DFT results

B1 ZnO by r2SCAN+D3(BJ) -> E − E_ZB 84.78 meV atom⁻¹
wurtzite GaP by r2SCAN meta-GGA -> E − E_ZB 10.54 meV atom⁻¹
wurtzite BP by PET-OMat-S (machine-learned potential) -> E − E_ZB 13.23 meV atom⁻¹
wurtzite AlAs (space group P63mc) by DFT (PBEsol) -> E − E_ZB 4.78 meV atom⁻¹
wurtzite SiC by DFT (PBE) -> E − E_ZB 2.93 meV atom⁻¹
AlP (space group P63/mmc) by PET-OMat-S (machine-learned potential) -> E − E_ZB 272.1 meV atom⁻¹
rock-salt AlN by DFT (PBE) -> E − E_ZB 140.1 meV atom⁻¹
beta-CuI (space group P63mc) by PBE+D3(BJ) -> E − E_ZB 2.97 meV atom⁻¹
wurtzite AlSb by r2SCAN meta-GGA -> E − E_ZB 7.43 meV atom⁻¹
NiAs-type MgSe (space group P63/mmc) by WC -> E − E_ZB -42.06 meV atom⁻¹
wurtzite MgTe by r2SCAN meta-GGA -> E − E_ZB -1.00 meV atom⁻¹
rock-salt CdS, input structure: Pmmn, No. 59 by PET-OMAD-S+D3(BJ) (machine-learned potential) -> E − E_ZB 19.46 meV atom⁻¹
NaCl-type BAs by PET-MAD-S 1.6 (machine-learned potential) -> E − E_ZB 1025 meV atom⁻¹
hexagonal ZnTe (space group P63mc) by r2SCAN meta-GGA -> E − E_ZB 5.68 meV atom⁻¹
ZnS (space group P6422) by Stillinger-Weber (force field) (remark: doubtful: it relaxed to a cell whose proportions differ from the given one's by over 8%) -> E − E_ZB 363.0 meV atom⁻¹
ZnSe (space group P63/mmc) by r2SCAN+rVV10 (remark: doubtful: it includes the strain energy of another functional's geometry) -> E − E_ZB 304.2 meV atom⁻¹
wurtzite BeTe (space group P63mc) by DFT (PBE) -> E − E_ZB 5.27 meV atom⁻¹
GaN (space group P63/mmc) by GFN1-xTB (tight binding) -> E − E_ZB 441.1 meV atom⁻¹
NiAs-type BeS by DFT (PBE) -> E − E_ZB 515.3 meV atom⁻¹
BeSe (space group Fm-3m) by MACE-MPA-0 (machine-learned potential) -> E − E_ZB 498.1 meV atom⁻¹
NaCl-type GaAs by AM05 (remark: doubtful: it includes the strain energy of another functional's geometry) -> E − E_ZB 289.3 meV atom⁻¹
InSb (space group P63/mmc) by SCAN (remark: doubtful: it includes the strain energy of another functional's geometry) -> E − E_ZB 176.9 meV atom⁻¹
InP (space group P-6m2) by AM05 (remark: doubtful: it includes the strain energy of another functional's geometry) -> E − E_ZB 370.9 meV atom⁻¹
rock-salt InN (space group Fm-3m), NaCl-type starting structure by PBE+rVV10L (remark: doubtful: it includes the strain energy of another functional's geometry) -> E − E_ZB 161.0 meV atom⁻¹